Calculated properties

At the rev-vdW-DF2 level, cleavage of SiH3SiHSiH3* into SiH3SiH* and SiH3* on IrSi(011) terminated by Si (axis convention b < a < c) shows a transition-state Si–Si bond length for the bond being broken of 3.27 angstrom, a TS imaginary mode frequency with a frozen slab (absolute value) of 104 1/cm, a q_ads(TS), net Bader charge of 0.58 e and a ZPE correction to the forward barrier of -0.03 eV.

At the rev-vdW-DF2 level, the cyclo[SiSiSi](ad) → SiSiSi(ad) isomerization at the Ru(10-15) surface shows a transition-state Si–Si bond length for the bond being broken of 4.16 angstrom, a TS imaginary mode frequency with a frozen slab (absolute value) of 76 1/cm, a q_ads(TS), net Bader charge of 0.71 e and a ZPE correction to the forward barrier of -0.01 eV.

At the rev-vdW-DF2 level, SiH2SiH2* dissociation to 2 SiH2* on Mo(111) (remark: the barrier may be too low, as DFT didn't follow the whole path; the saddle is mainly another motion than the bond's breaking) shows a transition-state Si–Si bond length for the bond being broken of 3.24 angstrom, a TS imaginary mode frequency with a frozen slab (absolute value) of 245 1/cm, a q_ads(TS), net Bader charge of -0.81 e and a ZPE correction to the forward barrier of -0.08 eV.

According to rev-vdW-DF2, the dissociation of adsorbed SiSiSi into adsorbed Si2 and Si on Rh(111) has a transition-state Si–Si bond length for the bond being broken of 3.42 angstrom, a TS imaginary mode frequency with a frozen slab (absolute value) of 108 1/cm, a q_ads(TS), net Bader charge of 2.22 e and a ZPE correction to the forward barrier of -0.01 eV.

At the rev-vdW-DF2 level, the reaction SiH3SiHSiH3* → SiH3SiH* + SiH3* on Si-terminated PtSi(011) (axes b < a < c) (remark: an earlier saddle may be higher) shows a transition-state Si–Si bond length for the bond being broken of 3.04 angstrom, a TS imaginary mode frequency with a frozen slab (absolute value) of 44 1/cm, a q_ads(TS), net Bader charge of 0.54 e and a ZPE correction to the forward barrier of -0.03 eV.

At the rev-vdW-DF2 level, the surface reaction SiH3SiHSiH3_ads → SiH3SiH_ads + SiH3_ads on NbSi2(10-12), Si termination shows a transition-state Si–Si bond length for the bond being broken of 2.77 angstrom, a TS imaginary mode frequency with a frozen slab (absolute value) of 54 1/cm, a q_ads(TS), net Bader charge of -0.50 e and a ZPE correction to the forward barrier of 0.03 eV.

According to rev-vdW-DF2, the elementary step SiH3SiH2SiH2* → SiH2SiH2* + SiH3* on Ni-terminated δ-phase Ni2Si(100) (b < a < c setting) (remark: an earlier saddle may be higher) has a transition-state Si–Si bond length for the bond being broken of 3.46 angstrom, a TS imaginary mode frequency with a frozen slab (absolute value) of 438 1/cm, a q_ads(TS), net Bader charge of 0.29 e and a ZPE correction to the forward barrier of -0.03 eV.

According to rev-vdW-DF2, SiH3SiH* → SiH3* + SiH* on Si-terminated RhSi(011) (MnP-type, b < a < c) has a transition-state Si–Si bond length for the bond being broken of 3.67 angstrom, a TS imaginary mode frequency with a frozen slab (absolute value) of 86 1/cm, a q_ads(TS), net Bader charge of 0.69 e and a ZPE correction to the forward barrier of -0.03 eV.

At the rev-vdW-DF2 level, the reaction SiH2SiH2* → 2 SiH2* on Si-terminated C54-TiSi2(111) (remark: the saddle has no imaginary mode on a rigid slab) shows a transition-state Si–Si bond length for the bond being broken of 2.68 angstrom, a q_ads(TS), net Bader charge of -0.45 e and a ZPE correction to the forward barrier of -0.05 eV.

According to rev-vdW-DF2, dissociation of adsorbed Si2H6 into 2 adsorbed SiH3 on the Si-terminated Mo3Si(110) surface (remark: an earlier saddle may be higher) has a transition-state Si–Si bond length for the bond being broken of 3.30 angstrom, a TS imaginary mode frequency with a frozen slab (absolute value) of 104 1/cm, a q_ads(TS), net Bader charge of -0.41 e and a ZPE correction to the forward barrier of 0.00 eV.

According to rev-vdW-DF2, the splitting of Si3H8* into SiH3SiH2* and SiH3* on the tetragonal WSi2(112) surface with silicon as the outermost layer has a transition-state Si–Si bond length for the bond being broken of 2.59 angstrom, a TS imaginary mode frequency with a frozen slab (absolute value) of 161 1/cm, a q_ads(TS), net Bader charge of 0.03 e and a ZPE correction to the forward barrier of -0.04 eV.

According to rev-vdW-DF2, the reaction Si2H6* → 2 SiH3* on Si-terminated CoSi2(111) precovered with 3.6 CO per nm² (cell cross-section 1.12 nm^2) has a transition-state Si–Si bond length for the bond being broken of 2.62 angstrom, a TS imaginary mode frequency with a frozen slab (absolute value) of 211 1/cm, a q_ads(TS), net Bader charge of 0.12 e and a ZPE correction to the forward barrier of 0.00 eV.

According to rev-vdW-DF2, the reaction Si2* → 2 Si* on Si-terminated NiSi2(111) has a transition-state Si–Si bond length for the bond being broken of 2.91 angstrom, a TS imaginary mode frequency with a frozen slab (absolute value) of 54 1/cm, a q_ads(TS), net Bader charge of 0.40 e and a ZPE correction to the forward barrier of -0.01 eV.

According to rev-vdW-DF2, the reaction SiH2SiH2* → 2 SiH2* on Co/Si-terminated CoSi(100) precovered with 12.8 Si per nm² (cell cross-section 1.17 nm^2) has a transition-state Si–Si bond length for the bond being broken of 3.07 angstrom, a TS imaginary mode frequency with a frozen slab (absolute value) of 155 1/cm, a q_ads(TS), net Bader charge of -0.08 e and a ZPE correction to the forward barrier of -0.06 eV.